Computed values

Crystal	Symmetry	System	Method	Remark	Result
WVS2Se2	P3m1	neutral Vac_{Se} defect (site 2 of 4), 36-atom host supercell	HSE06+D3(BJ)	-	DOS within ~0.4 eV of EF 0.065 states/eV per atom; spin polarization around the Fermi energy 34.05 %; cell spin magnetic moment 6.066 μ_B; largest on-site spin moment 1.138 μ_B
gadolinium nickelate	R-3c	Ti_{Gd} defect, sublattice concentration 1/8	DFT-HSE06	doubtful	DOS within ~0.4 eV of EF 0.084 states/eV per atom